Simulation summary

excess hydrogen atom in a-Ti47N33O20, in one cell, at the highest saddle of the easiest endless path, with nearby atoms O 1.24, N 1.37, Ti 2.08, Ti 2.33 Å away
functional: r2SCAN
remark: a learned potential made the glass
AIM charge of H: 0.48 e
H partial volume (approx.): 2.5 Å³
ΔM on H incorporation: -0.29 Bohr magnetons
largest displacement of any host atom (here Ti): 0.48 Å